Calculated properties

Crystal & System & Theory & Remark & Result \\
\hline
m-HfO$_{2}$ & $\mathrm{Cu_{Hf}}$ center, charge +1, spin 1, about C1 symmetry, nucleus: O with 1 Cu at 1.84 Å and 2 Hf at 2.32 to 2.41 Å, with the most spin & HSE06 & a lower, rearranged state exists; the ground state is unsure & principal ¹⁷O hyperfine value (smallest in size) 30.5 MHz; principal ¹⁷O hyperfine value (middle in size) 32.5 MHz; principal ¹⁷O hyperfine value (largest in size) -159 MHz; core-polarization part of the isotropic ¹⁷O hyperfine coupling 58.6 MHz \\
a-InGaO (In:Ga = 1:5) & Ga atom (bonded to 4 O; 3.40 Å from the defect) at an O vacancy (charge 0; the missing O was bonded to 1 In and 2 Ga; nearest metals In at 1.5 Å, Ga at 1.8 Å, Ga at 2.5 Å, Ga at 3.4 Å and Ga at 3.7 Å) & r2SCAN & not checked against measurements; a learned potential made the glass; with the core hole its sign may differ & initial-state Ga 1s binding-energy shift (relative to its element's mean in the defect-free film) 0.10 eV; initial-state Ga 1s binding-energy shift (relative to the same atom without the defect) 0.02 eV \\